First-principles data

Q: What does r²SCAN give for Sc$_{2}$CuGe (space group P2$_{1}$/m)?
A: The bulk modulus is 94 GPa.

Q: What does r²SCAN+rVV10 give for AuSn$_{3}$Te$_{2}$ (space group I4/mmm)?
A: The interband ε2 (3 eV) is 12 and the interband ε2 (5 eV) is 4.5.

Task: estimate the r²SCAN result for YCu$_{4}$Si$_{2}$ (space group Cmmm).
Answer: electrons per atom (filled shells, Y 4d) 2.3, band centre from the Fermi level (filled shells, Y 4d) -2.84 eV, electrons per atom (filled shells, Cu 3d) 9.7, band centre from the Fermi level (filled shells, Cu 3d) -3.51 eV, electrons per atom (filled shells, Si 3p) 3.3 and band centre from the Fermi level (filled shells, Si 3p) -3.87 eV

Task: estimate the r²SCAN result for Zr$_{4}$Pd$_{3}$Pt (space group Pm).
Answer: reflectance (450 nm) 43 %, reflectance (550 nm) 51 %, reflectance (633 nm) 54 % and reflectance (650 nm) 54 %